DFT results

Formula, Symmetry, System, Theory, Remark, Result
Ni₃AuInBi, P3m1, -, DFT-PBEsol, without LO-TO splitting, top optical phonon 188 cm-1
BeGeN₂, -, "(110) surface slab, roughly 7 angstroms thick, using the ordered phase's crystallographic axes, outermost beryllium atoms replaced by cadmium", mTASK, -, ionization energy 3.6 eV
InCoF6, R-3, "neutral In interstitial, 32-atom cell", DFT-HSE06, -, net spin moment of the cell 13 μB; largest spin moment on one atom 3.331 μB
HfNbTi₂C₄, Cm, "(010) surface plane, film thickness 6.3 Å", GAM, doubtful: it includes the strain energy of another functional's geometry, surface energy 3.1 J/m2
Zn4O3S, I-42m, "(100) surface, 11.9 Å film", vdW-DF2, doubtful: it includes the strain energy of another functional's geometry, surface energy 1.5 J/m2
γ-InSe, R3m, "Pd substituting for In (site 2 of 2), 1 in 14", BEEF-vdW, -, net spin moment of the cell 1 μB; largest spin moment on one atom 0.377 μB
BaYIn₂, P4/mmm, -, DFT (LDA), -, density of states within about 0.2 eV of the Fermi level 0.725 states/eV per atom; mean Fermi velocity 4.178 10⁵ m/s
HfAs, Cmcm, -, DFT-PBEsol, -, volume 19 Å³/atom
HfZrO₄, P4/nbm, -, HSE06+BSE, -, refractive index at 589 nm with excitons 2.325
Ca₆AuSb₂, P6̄2m, "(101̄0) surface plane, film thickness 21.3 Å", DFT-PBEsol, -, computed band gap 0.0 eV
Mg₃HgZn₄Te₈, P3m1, "Cu-on-Zn substitution (site 1 of 4), 1-in-12 replacement", optPBE-vdW, doubtful: it includes the strain energy of another functional's geometry, substitution energy 1.3 eV
Ti₃CN₂, P2₁/m, "Cl-on-C substitution, 1-in-4 replacement", SG4, -, density of states within about 0.4 eV of the Fermi level 0.383 states/eV per atom
Sn₂Si₄GeC, Pm, -, DFT-r2SCAN, -, density 4.316 g/cm³; mean distance to the nearest neighbour 2.205 Å; lattice constant a 6.727 Å; lattice constant b 3.900 Å; lattice constant c 6.793 Å; β of the conventional cell 110.3 °
Na₂InRhSe₄, P2/m, -, TPSS, -, computed band gap 0.4 eV
NiTa2O6, P42/mnm, "Sn substituting for Ni, 1 in 4", HISS, -, computed widest gap near the Fermi level 3.634 eV; net spin moment of the cell 4 μB; largest spin moment on one atom 1.779 μB
BaAgP, P63/mmc, "(11-20) surface, 6.6 Å film", r2SCAN+SOC, -, ionization energy 3.6 eV